{"compound": "Ti2SnSe6", "space_group": "P-31m", "system": "+2.4% shear strain between [11-20] and [1-100]", "method": "rev-vdW-DF2", "calculated band gap E_g [eV]": 0.00}
{"compound": "LiTiNO", "space_group": "Pmmn", "method": "r²SCAN", "calculated band gap E_g [eV]": 1.44}
{"compound": "CaGeAs2O8", "space_group": "C2/m", "method": "HSE06", "calculated band gap E_g [eV]": 4.68}
{"compound": "Ge3SSe5", "space_group": "P31m", "system": "constrained to the Pt3SSe5 lattice", "method": "LDA", "remark": "doubtful: it relaxed to a cell whose proportions differ from the given one's by over 8%", "calculated band gap E_g [eV]": 0.00}
{"compound": "WMoS3Te", "system": "two-dimensional crystal, biaxial strain ε_∥ = +3.2%", "method": "HSE06@PBE", "calculated band gap E_g [eV]": 1.24}
{"compound": "RuMo4Ni", "space_group": "P3m1", "system": "at 2.5 GPa", "method": "vdW-DF-cx", "calculated band gap E_g [eV]": 0.00}
{"compound": "HfO3", "space_group": "Cmcm", "method": "DD-RSH-CAM", "calculated band gap E_g [eV]": 7.26}
{"compound": "Hg7Se5Te2", "space_group": "R3m", "system": "(0001) in-plane biaxial strain of +1.5%", "method": "HSE06", "calculated band gap E_g [eV]": 0.00}